hexagonal SnCu₃ in No. 194, dilute Na dopant; DFT (r2SCAN); ΔH_sol(Na on Cu site) 0.87 eV; heat of solution of sodium on the copper sublattice at the solubility limit 1.46 eV; volume change per Na atom substituting for Cu 9.1 Å3; Eb(Na_Cu–vacancy) 0.31 eV